DFT results

According to GGA-PBE, wurtzite AlN (P63mc) (+0.75% shear strain between [0001] and [1-100]) has a theoretical band gap of 4.2 eV. As measured, unstrained AlN (2H, P63mc) has a band gap of 6.2 eV (300 K).
According to GGA-PBEsol, hexagonal WSi2 (#180) (+2.25% biaxial strain in the (10-10) plane, other dimensions held) (remark: doubtful: the gap is so narrow that the bands may be crossed or inverted) has a theoretical band gap of 0.0 eV. In the lab, WSi2 (hexagonal, P6222) shows a band gap of 0.4 eV (film, resistivity vs temperature).